At the r²SCAN level, Ba2LaTaO6 (P21/c, No. 14) (applied [001]–[010] shear of +6.75%) (remark: doubtful) shows an electron effective mass of 0.82 m_e.